Simulation summary

When ZrRuIrGa [Pmmm] is calculated with HSEsol, the V/N is 15 Å^3/atom.
Experimentally, Fe2NiO4 (Fd-3m) has a formation enthalpy of -1084 kJ/mol (298 K). When inverse spinel Fe2NiO4 [Imma] is calculated with r2SCAN, the ΔE_f is -1.6 eV atom⁻¹.
We ran r²SCAN+U on orthorhombic AuFeO3 [Pnma] and found that its magnetic moment per atom is 0.0 μ_B/atom.
When hexagonal AlMn2C (10-12) [P6_3/mmc] is calculated with r2SCAN, the work function is 4.3 eV.
When tetragonal IrReLaSi2 (001) [I-4m2] is calculated with r2SCAN, the surface formation energy is 1.4 J/m2.
We ran r2SCAN on orthorhombic GaIn3N4 [Pmc2_1] and found that its V/N is 14 Å^3/atom.
We ran r2SCAN on orthorhombic MoMnO4 (112) [Cmcm] and found that its surface formation energy is 0.5 J/m2.
When Co24TaSe50 [P-3m1] is calculated with r²SCAN+rVV10, the ρ is 6.80 g/cm³, the E_hull (compound itself excluded from the hull) is 59 meV/atom, the energy of cohesion is 3.84 eV atom⁻¹ and the density of states at the Fermi level is 0.48 per eV per atom.
When tetragonal La4Ge2N [I4/mmm] is calculated with RPBE, the adsorption energy of atomic nitrogen at the GGA-RPBE level is -0.95 eV.
When orthorhombic Al16CuPd6Sc6 [Immm] is calculated with r2SCAN, the ρ is 4.91 g/cm³, the E_hull (compound itself excluded from the hull) is 6 meV/atom, the energy of cohesion is 4.52 eV atom⁻¹ and the density of states at the Fermi level is 0.41 per eV per atom.
We ran r2SCAN on monoclinic SrBaC4 [C2] and found that its V/N is 21 Å^3/atom.
When the (10-14) surface of Fe4Co3 [R-3m] is calculated with r2SCAN, the work function is 4.1 eV.
When orthorhombic Ti7Hf15RhBiO48 [Cmm2] is calculated with r²SCANh, the ΔE_f is -3.4 eV atom⁻¹.
When hexagonal GaCuBa [P6_3/mmc] is calculated with r2SCAN, the V/N is 27 Å^3/atom.
When the (001) surface of Cu4TiS4 [I-42m] (slab: large) is calculated with the study of adsorption in HSE06+D4 (starting from r²SCAN+rVV10's structures), the ΔE_ads(CO) at the HSE06-D4 level is -0.55 eV.
We ran r2SCAN on C14 Al2Hf (11-21) [P6_3/mmc] and found that its surface formation energy is 1.8 J/m2.